r²SCAN+rVV10 gives K2AuCl4 in P4/mmm an electrons per atom (filled shells, K 3p) of 6.0, a band centre from the valence band top (filled shells, K 3p) of -12.92 eV, an electrons per atom (filled shells, Au 5d) of 9.3, a band centre from the valence band top (filled shells, Au 5d) of -3.85 eV, an electrons per atom (filled shells, Cl 3p) of 5.6 and a band centre from the valence band top (filled shells, Cl 3p) of -3.01 eV. DFT-r2SCAN predicts that monoclinic Ta4W3Mo4 in C2/m has an electrons per atom (filled shells, Ta 5d) of 4.0, a band centre from the Fermi level (filled shells, Ta 5d) of -2.22 eV, an electrons per atom (filled shells, W 5d) of 4.9, a band centre from the Fermi level (filled shells, W 5d) of -2.50 eV, an electrons per atom (filled shells, Mo 4d) of 5.2 and a band centre from the Fermi level (filled shells, Mo 4d) of -2.44 eV. r²SCAN+rVV10 predicts that triclinic C16H28CuN2O10S4 in P-1 has an electrons per atom (filled shells, C 2p) of 2.5, a band centre from the valence band top (filled shells, C 2p) of -6.57 eV, an electrons per atom (filled shells, O 2p) of 4.7, a band centre from the valence band top (filled shells, O 2p) of -5.49 eV, an electrons per atom (filled shells, S 3p) of 4.3 and a band centre from the valence band top (filled shells, S 3p) of -3.30 eV. DFT-r2SCAN predicts that tetragonal Ir4Al in I4/m has an electrons per atom (filled shells, Ir 5d) of 7.9, a band centre from the Fermi level (filled shells, Ir 5d) of -3.70 eV, an electrons per atom (filled shells, Al 3p) of 2.3 and a band centre from the Fermi level (filled shells, Al 3p) of -4.94 eV. DFT-r2SCAN predicts that monoclinic WNi6Rh2 in C2/m has an electrons per atom (filled shells, W 5d) of 4.9, a band centre from the Fermi level (filled shells, W 5d) of -3.81 eV, an electrons per atom (filled shells, Ni 3d) of 8.8, a band centre from the Fermi level (filled shells, Ni 3d) of -2.15 eV, an electrons per atom (filled shells, Rh 4d) of 8.3 and a band centre from the Fermi level (filled shells, Rh 4d) of -3.34 eV. DFT-r2SCAN gives trigonal SrPt2ZnGa2 in P-3m1 an electrons per atom (filled shells, Ga 4p) of 2.5 and a band centre from the Fermi level (filled shells, Ga 4p) of -3.36 eV. DFT-r2SCAN gives tetragonal Sr5Ag4In in P4/mmm an electrons per atom (filled shells, Ag 4d) of 9.9, a band centre from the Fermi level (filled shells, Ag 4d) of -4.87 eV, an electrons per atom (filled shells, In 5s) of 1.7, a band centre from the Fermi level (filled shells, In 5s) of -5.10 eV, an electrons per atom (filled shells, In 5p) of 2.9 and a band centre from the Fermi level (filled shells, In 5p) of -1.09 eV. DFT-r2SCAN predicts that orthorhombic Sc2Pd3 in Cmcm has an electrons per atom (filled shells, Sc 3d) of 1.7, a band centre from the Fermi level (filled shells, Sc 3d) of -2.42 eV, an electrons per atom (filled shells, Pd 4d) of 9.3 and a band centre from the Fermi level (filled shells, Pd 4d) of -3.27 eV. DFT-r2SCAN predicts that tetragonal Nd2PdGa12 in P4/nbm has an electrons per atom (filled shells, Ga 4p) of 2.0 and a band centre from the Fermi level (filled shells, Ga 4p) of -3.72 eV. DFT-r2SCAN gives tetragonal ZrCoAl5 in P4/mmm an electrons per atom (filled shells, Zr 4d) of 3.5, a band centre from the Fermi level (filled shells, Zr 4d) of -2.76 eV, an electrons per atom (filled shells, Co 3d) of 8.1, a band centre from the Fermi level (filled shells, Co 3d) of -2.11 eV, an electrons per atom (filled shells, Al 3p) of 2.1 and a band centre from the Fermi level (filled shells, Al 3p) of -3.90 eV. r²SCAN+U gives K2USi6O15 in C2/c an electrons per atom (filled shells, Si 3p) of 0.9, a band centre from the valence band top (filled shells, Si 3p) of -7.20 eV, an electrons per atom (filled shells, O 2p) of 5.1 and a band centre from the valence band top (filled shells, O 2p) of -5.24 eV. r²SCAN+rVV10 predicts that orthorhombic Ba2Sb2S5 in Ima2 has an electrons per atom (filled shells, Ba 5p) of 6.0, a band centre from the valence band top (filled shells, Ba 5p) of -13.25 eV, an electrons per atom (filled shells, Sb 5s) of 1.8, a band centre from the valence band top (filled shells, Sb 5s) of -9.00 eV, an electrons per atom (filled shells, Sb 5p) of 2.5 and an electrons per atom (filled shells, S 3p) of 5.0.